Simulation summary

vdW-DF-cx gives φ-AgIn₂ (remark: doubtful: it includes the strain energy of another functional's geometry) a ΔHf of -0.03 eV atom⁻¹.
SCAN gives Sc at the In position in rhombohedral AgInSe₂ [R3̄m] (1-in-7 replacement) a density of electronic states g(E) within roughly 0.4 eV on either side of the Fermi level of 0.231 states/eV per atom.
GGA-PBEsol gives a (112̄0)-oriented surface of rhombohedral Mn₃Fe₃Co [R3m] (3.6-Å-thick slab) (remark: not the ground state; doubtful) an average nearest-neighbour interatomic distance of 2.305 Å, a film thickness measured between the outermost atomic centers of 2.758 Å and a shortest interatomic distance of 2.191 Å.
SevenNet-0 (machine-learned potential) predicts that Pb at the W position in cubic WAl₁₂ [Im3̄] (1-in-4 replacement) has a substitution energy of 3.88 eV.